Calculated properties

Calculations on Ni_Si in Si (charge -2, spin 1, about C3v symmetry, nucleus: Si with 4 Si at 2.35 to 2.36 Å, 6.02 Å from the atom with the most spin, mean of 3 alike) with r2SCAN on HSE06 geometries yield a net spin on the atom (in its Voronoi cell) of 0.011 electrons.